DFT results

compound  space group  theory  mean interband ε2 from 800 to 2500 nm
cubic PtPdTi₆  Pm3̄, #200  DFT-r2SCAN  57